First-principles data

[rev-vdW-DF2] SiF₂* on Si-terminated PtSi(011) (setting with b < a < c): change in zero-point energy upon adsorption = 0.06 eV, net charge of the adsorbed species by Bader analysis = 0.27 e, adsorption-induced work function change at a coverage of one adsorbate per 1.58 nm² = 0.24 eV, highest harmonic vibrational frequency of the adsorbate = 842 cm⁻¹
[HSE06 on r²SCAN geometries] amorphous InGaZnO4 of low density (5.24 g/cm³), O atom (bonded to 1 In and 2 Ga at 1.87 to 2.09 Å), defect-free, quenched sample 3 (remark: such values missed their lab check; a learned potential made the glass): C_Q (e²qQ/h) of ¹⁷O = 4.93 MHz